Simulation summary

ferroelectric orthorhombic hafnium dioxide, La_Hf–Zr_Hf, charge 0, spin 1/2, about C1 symmetry, nucleus: O with 1 O at 2.08 Å, 2 Hf at 2.09 to 2.10 Å and 1 La at 2.32 Å, with the most spin
functional: HSE06
remark: a lower, rearranged state exists; the electron may be partly the host's own
principal ¹⁷O hyperfine value (smallest in size): 28.5 MHz
principal ¹⁷O hyperfine value (middle in size): 29.6 MHz
principal ¹⁷O hyperfine value (largest in size): -233 MHz
core-polarization part of the isotropic ¹⁷O hyperfine coupling: 74.8 MHz